First-principles data

Formula & Space group & System & Functional & Density of states N(E) averaged over approximately E$_F$ ± 0.2 eV [states/eV per atom] \\
\hline
Ni2GaBi & Pmn21 & +1.5% uniaxial strain along [001] & DFT-PBEsol & 0.616 \\